Task: estimate the GW (G₀W₀@r2SCAN) result for CaIr2P2 [P3221] (start: r²SCAN).
Answer: computed band gap 0.57 eV

Q: What does r2SCANh give for Sr5Cu12ZrSi6Se24 [C2]?
A: The computed band gap is 1.03 eV.